formula  symmetry  system  theory  remark  result  expt.
zinc-blende silver iodide  -  -  DFT (PBEsol)  doubtful  static dielectric constant 7.2  static permittivity 10 (sphalerite)
h-BN-type magnesium oxide  -  (0001)-oriented surface, 10.6 Å film  HSE06 hybrid DFT  -  calculated Eg^dir 4.862 eV  bulk MgO (Fm-3m): band gap 7.8 eV (direct)
Ti  Fm-3m  (111) surface, 19.0 Å film  DFT-LDA  -  near-Fermi-level density of states (DOS, window half-width ≈ 0.2 eV) 1.837 states/eV per atom  -
CrTaO4  I-4m2  -  DFT (PBE)  -  lattice constant a 3.923 Å; unit cell dimension c 9.577 Å; theoretical density 6.690 g/cm³; mean distance to the closest neighbouring atom 1.993 Å; mean nearest-neighbour (NN) distance of tantalum for a coordination number of 6 1.993 Å  -
carbon  -  substitutional nitrogen (N_C) in a sheet, 1 in 32  PBE+D3  doubtful: the moment doesn't fit the electron count, so bands are partly filled on this k-mesh  calculated gap between the highest occupied and lowest unoccupied levels 0.000 eV  -
V2TaAsS6  Cm  sheet, 2 layers  PBE+D3(BJ)  -  mean distance to the closest neighbouring atom 2.264 Å; thickness d from the bottommost to the topmost atom 11.06 Å; average interlayer distance d 6.819 Å  -
ordered Sn₀.₅Si₀.₅O₂  P4̄2₁m  (100)-oriented surface, 6.8 Å film  DFT (PBEsol)  -  ionization potential (IP) 7.43 eV  -
ordered MoS₁.₅Se₀.₂₅Te₀.₂₅  P3m1  -  PBE+D3(BJ)  -  lattice constant a 3.203 Å; unit cell dimension c 24.66 Å  -
FeCo₃  Pm3̄m  (111)-oriented surface, 8.0 Å film  r2SCAN meta-GGA  -  calculated Eg 0.00 eV  -
In4Sb3As  P-43m  Se substituting for As, 1 in 4  LAK  -  calculated gap between the highest occupied and lowest unoccupied levels 0.000 eV  -
boron nitride  P6̄m2  carbon substitutional on nitrogen (C_N) (site 1 of 2), 12.5% C  DFT-LDA  -  total spin moment ms of the cell 0.919 μB; maximum site-projected spin moment 0.358 μB  -
ordered GaAs₀.₅Sb₀.₅  P3m1  selenium substitutional on arsenic (Se_As) (site 3 of 3), 1 in 9  DFT (PBEsol)  -  lattice constant a 4.179 Å; unit cell dimension c 20.49 Å; average distance from the impurity site to the 4 nearest atoms 2.611 Å; volumetric strain based on volume per atom 0.869 %  -
TiTa₂W₃  P2/m  (100)-oriented surface, 5.6 Å film  DFT (PBE)  -  work function Φ 3.85 eV  -
Pb₃CdS₄  R3̄m  (112̄0)-oriented surface, 6.1 Å film  DFT (PBEsol)  -  mean distance to the closest neighbouring atom 2.617 Å; geometric slab thickness excluding atomic radii 4.125 Å; shortest interatomic distance 2.380 Å  -
ordered Zr₀.₅Ti₀.₅VSi₄  C222  -  r2SCAN meta-GGA  -  mean nearest-neighbour (NN) distance of zirconium for a coordination number of 10 2.707 Å  -
ordered Al₀.₅Ga₁.₅O₃  Cm  neutral gallium-site vacancy (V_Ga) (site 3 of 3), 30-atom cell, from the pure elements  SevenNet-0 (machine-learned potential)  -  defect formation energy 9.14 eV  -
GeC₂O₆  C222  -  DFT (PBE)  -  average electron effective mass 0.74 m0  -
Al₃In₃WO₁₂  R3  -  TPSS  doubtful: it includes the strain energy of another functional's geometry  ΔH_mix relative to Al₆WO₁₂ (R3̄) and In₆WO₁₂ (R3̄) 52.60 meV/atom  -
LiCdPO4  C2  Tl substituting for Cd, under +1.6% of biaxial strain in the (110) plane, 1 in 5  DFT (PBEsol)  -  calculated max. energy gap near EF 1.950 eV; calculated gap between the highest occupied and lowest unoccupied levels 0.204 eV  -
AgP₂VSe₆  C2  ultrathin sheet, 1 layer  DFT-LDA  -  maximum site-projected spin moment 2.273 μB  -
LaYAl₂O₆  R32  zirconium substitutional on yttrium (Zr_Y), 1 in 4  DFT (PBE)  -  total spin moment ms of the cell 0.997 μB  -
ordered Li₄Si₀.₅Ge₀.₅O₄  Amm2  -  rigid-ion Morse (force field)  -  aggregate shear-wave velocity VS 3.932 km s⁻¹; Debye temperature from elastic constants 619.8 K  -
YTaBr₄Cl₄  P2  -  PBE+D3(BJ)  -  volume 30.6 Å³ per atom  -
ordered KAl₀.₅In₀.₅Te₂  I4̄2m  -  DFT (PBEsol)  -  volume 32.1 Å³ per atom  -
Si₄Ge₃C  P4̄3m  gallium substitutional on silicon (Ga_Si), 1 in 16  DFT (PBE)  -  substitution energy 0.12 eV  -
Pb₃ZrTi₂O₉  Pmm2  fluorine substitutional on oxygen (F_O) (site 2 of 6), 1 in 18  r2SCAN meta-GGA  doubtful  total spin moment ms of the cell 0.250 μB; maximum site-projected spin moment 0.209 μB  -
Ta₂AsPO₁₀  C2  -  TPSS  doubtful: it includes the strain energy of another functional's geometry  formation energy from the elements -2.27 eV/atom  -
Ga3AsP2  Cmc21  (100) surface, 17.5 Å film  DFT (PBEsol)  -  EA 3.93 eV  -
phosphorus  Cmce  -  rSCAN  -  near-Fermi-level density of states (DOS, window half-width ≈ 0.4 eV) 0.054 states/eV per atom  -
titanium orthosilicate  Cmmm  (010)-oriented surface, 12.6 Å film  r2SCAN meta-GGA  -  calculated Eg 1.47 eV  -
RbScO2  P63/mmc  under -4.5% of biaxial strain in the (0001) plane  HSE06 hybrid DFT  -  calculated max. energy gap near EF 4.964 eV; calculated gap between the highest occupied and lowest unoccupied levels 4.964 eV  -
ordered Al₀.₃In₀.₅Ga₀.₂As₀.₄Sb₀.₆  Pm  -  DFT (PBEsol)  -  ΔH_mix relative to In₄GaAs₂Sb₃ (Cm) and Al₄GaAs₂Sb₃ (Cm) 5.099 meV/atom  -